Computed values

[transition-state theory with Eckart tunneling on r2SCAN-D4//ωB97X-D3(BJ)] gas-phase silylation reaction MoO₂Br₂ + Si₂Cl₆ → MoO₂(SiCl₃)Br + SiBrCl₃ (remark: not checked against measurements): common logarithm of the high-pressure limiting rate coefficient in cm³ molecule⁻¹ s⁻¹ at 100 °C = -48.9, common logarithm of the high-pressure limiting rate coefficient in cm³ molecule⁻¹ s⁻¹ at 200 °C = -42.0, common logarithm of the high-pressure limiting rate coefficient in cm³ molecule⁻¹ s⁻¹ at 300 °C = -37.4, common logarithm of the high-pressure limiting rate coefficient in cm³ molecule⁻¹ s⁻¹ at 400 °C = -34.2
[r2SCAN] amorphous In-Ga oxide (In:Ga = 1:5), O atom (bonded to 1 In and 2 Ga; 3.39 Å from the defect) (the higher in shift of 2 such) at interstitial H (charge -1; as a hydroxyl; nearest metals Ga at 2.6 Å, Ga at 2.6 Å, Ga at 2.7 Å, Ga at 2.8 Å and Ga at 3.0 Å) (remark: not checked against measurements; a learned potential made the glass; metals trap two of the electrons, and in HSE06 such forms are almost never as stable as charge +1; includes a lasting rearrangement of the glass; without the cell's charged background, about 0.2 eV higher per unit of positive charge; with the core hole its sign may differ): initial-state O 1s core-level binding energy shift relative to the O average in the defect-free film = 0.00 eV, initial-state O 1s core-level binding energy shift relative to the same atom in the defect-free structure = 0.16 eV
[PBEsol ΔSCF on r2SCAN+rVV10 geometries] clean W(110), C atom (in C5H5; bonded to H and 2 C, and to W of the surface; C-C 1.47 to 1.48 Å, C-surface W 2.36 Å; one of 2 alike) of the adsorbed product of the step CoCp2 → Co(C5H5)* + C5H5*, at a coverage of 0.88/nm² (remark: its lab check passed, but had no case like this; the product may have lower forms): C 1s BE (vs. E_F, one-point calibration to experiment) = 284.36 eV
[r2SCAN ΔSCF on r2SCAN+rVV10 geometries] bare Pt(111), surface Pt atom (bonded to H and 9 Pt, and to Si of the adsorbate; 0.2 Å above the adsorbate-free surface's top heavy atom) beside reacted SiH2I2 (split into SiH (on Pt), H (on Pt) and 2 × I (on Pt)), coverage 0.94 per nm² (remark: its lab check passed, but had no case like this; other products may be lower): Pt 4f7/2 BE (vs. E_F, one-point calibration to experiment) = 71.72 eV, Pt 4f7/2 chemical shift referenced to the substrate's own Pt 4f7/2 line = 0.66 eV, Pt 4f7/2 initial-state shift vs. the substrate line = 0.15 eV, final-state contribution to the Pt 4f7/2 core-level shift relative to the substrate peak = 0.51 eV
[HISS] silicon, Si-Sb pair (Siᵢ–Sb_Si), spin magnetic moments of 0 and 1 μB in charge states +1 and 0, respectively, metastable in charge state +1 (remark: it has rearranged away from the named sites; such values missed their lab check): emission FWHM at 0 K for electron capture in charge state +1 = 0.06 eV, luminescence band width at 0 K for capture of a hole by the defect with charge 0 = 0.06 eV
[HSE06] ordered Hf₀.₅Zr₀.₅O₂ (Pc, No. 7), H-Al pair (Hᵢ–Al_Zr), spin magnetic moments of 1 and 0 μB in charge states -1 and -2, respectively, metastable in charge state -2 (remark: one charge is never the lowest (negative U); the host itself traps this carrier about as well): (−1/−2) charge transition level above the VBM = 5.49 eV, (−1/−2) charge transition level below the CBM = 0.13 eV
[HSE06] 4H-silicon carbide, P-Mg pair (PSi–MgSi), 4H polytype, charge state 0, S = 1/2, both on quasi-cubic Si sites, approximately C1 symmetry: net spin magnetization summed over all C sites = 0.92 electrons, net spin magnetization summed over all Mg sites = 0.05 electrons, net spin magnetization summed over all P sites = 0.00 electrons, net spin magnetization summed over all Si sites = 0.03 electrons
[HSE06] monoclinic hafnium oxide, Ba-for-Hf substitution (BaHf), charge -1, spin 1/2, about C1 symmetry, nucleus: Hf with 7 O at 2.04 to 2.21 Å, 2.16 Å from the atom with the most spin (remark: this charge is never the stable one; the isotropic part lacks core polarization): smallest-magnitude principal value of the ¹⁷⁷Hf hyperfine tensor = -8.83 MHz, intermediate-magnitude principal value of the ¹⁷⁷Hf hyperfine tensor = -9.17 MHz, largest-magnitude principal value of the ¹⁷⁷Hf hyperfine tensor = -10.5 MHz
[PBEsol] a 6-atom Mo cluster on bare α-MoO3(010), lowest form found, unreacted with the surface (remark: the same calculation in r2SCAN+rVV10 missed its lab check; an atom lies within the surface; a larger cell may hold a lower, longer shape): energy gain per atom on clustering of isolated adatoms (positive if clustering is favourable) = 0.24 eV, detachment energy of one atom to an isolated adatom = -0.26 eV, E_form per atom (vs. bulk metal) = 1.03 eV, mean adsorption energy per atom relative to free atoms (positive = exothermic) = 6.09 eV, E_frag (3 + 3 atoms, fragments adsorbed) = -1.38 eV
[r2SCAN] molybdenum mononitride (Pnma, No. 62), F interstitial (Fᵢ), p(HF) = p(H₂) = 1 bar, assuming no compound formation (remark: not checked against measurements; the defect's cell may have distorted, which slightly raises its energy): log₁₀ c_eq (dissolved F atoms per host atom, T = 100 °C) = -62.8, log₁₀ c_eq (dissolved F atoms per host atom, T = 400 °C) = -37.2, log₁₀ c_eq (dissolved F atoms per host atom, T = 800 °C) = -25.3
[r2SCAN+rVV10] amorphous SiOC (9 at.% C, no H, modeled as Si₄₂C₁₀O₆₄), reaction Si-O + H2S → Si-SH + H-O of one molecule with one Si-O bond, attack on Si bonded to 3 O and 1 C, cleaving one typical 1.67 Å bond to O that bridges 2 Si at 131° (remark: this method missed its lab check on reaction energies; the glass is a bond-switching model): reaction free energy ΔG (T = 25 °C, p = 1 bar for each gas) = 1.93 eV, reaction free energy ΔG (T = 400 °C, p = 1 bar for each gas) = 2.57 eV, reaction free energy ΔG (T = 900 °C, p = 1 bar for each gas) = 3.38 eV
[r2SCAN+rVV10] (0001) face of ruthenium with 0.25 monolayer of atomic oxygen in a (2×2) superstructure on threefold hcp sites, reaction TiCl4 → TiCl3* + Cl* (dissociative adsorption), 1.01 nm² slab cell (remark: this method missed its lab check on barriers; the product has a lower form; the saddle may be that of another motion): reverse reaction barrier = 0.14 eV
[HSE06] O vacancy near the Si(001)/SiO₂ boundary (model no. 3), 1.8 Å from interface 1 in a-SiO₂, coordinated by 2 Si (remark: one site in one model): total spin magnetisation in charge state 0 = 0.00 μB, d_min(Si–Si) across the vacancy, q = 0 = 2.37 Å
[HSE06] β-Si3N4 (P63/m), C on Si's site next to a vacancy of N, on the N site with 3 Si neighbours at a mean 1.73 Å, net spin 1 μB at charge +2 and 0 μB at charge +1 (remark: one charge is never the lowest (negative U)): (+2/+1) charge transition level above the VBM = 0.36 eV, (+2/+1) charge transition level below the CBM = 5.40 eV
[RPBE//rev-vdW-DF2] reaction WO2Cl2* + Si* → WO2Cl* + SiCl* on Si-terminated tetragonal WSi2(112) precovered with 12.9 O per nm², simulation cell of 1.24 nm² in the surface plane (remark: the surface itself rearranges; an adsorbed state may be short-lived; it may split as it lands; the layer rearranges into a higher form than its reference, and a lower one may exist; the barrier may be far too high, as the path may not begin at the reactant's lowest pose; may include a further rebuilding of the surface; only an estimate, as no saddle converged): barrier height from the separately adsorbed reactants = 3.82 eV
[transition-state theory on rev-vdW-DF2//r2SCAN+rVV10] InF₃(01-12), ligand transfer F* + HI → I* + HF, which hands I to a top In atom (originally bonded to 6 F), lateral cell area of 1.17 nm² (remark: r2SCAN+rVV10 missed its lab check on barriers): log10 of the gas-surface reaction rate per open site in s⁻¹ at 1 Torr and 350 °C, gas phase as the initial state = 4.4, log10 of the rate coefficient in s⁻¹ for crossing the activation barrier from the adsorbed state, 150 °C = 11.2, log10 of the rate coefficient in s⁻¹ for crossing the activation barrier from the adsorbed state, 250 °C = 11.5, log10 of the rate coefficient in s⁻¹ for crossing the activation barrier from the adsorbed state, 350 °C = 11.7